First-principles data

Calculations on the (100) surface of orthorhombic BeSiN2 (Pna21) (10.0 Å film) with r2SCAN yield a CBM depth below vacuum of 3.06 eV.
With HSE06, we obtain for v_Ag× (site 1 of 2) in orthorhombic Ag3Pd (No. 59) (32-atom supercell) an electronic DOS in a window of about ±0.4 eV centered on the Fermi energy of 0.210 states/eV per atom.
Calculations on Ni substituting for Fe in FeGe2 (I4/mcm) (1 in 8) with r2SCAN yield an electronic DOS in a window of about ±0.4 eV centered on the Fermi energy of 0.422 states/eV per atom, a spin polarization near the Fermi level of -10.33 %, a net spin magnetic moment per cell of 9.952 μB and a maximum spin magnetic moment on a single atom of 2.063 μB.
Calculations on the (0001) face of rhombohedral Pd6Y2B (No. 166) (d_slab = 9.3 Å) with r2SCAN yield a surface energy of 1.36 J/m2.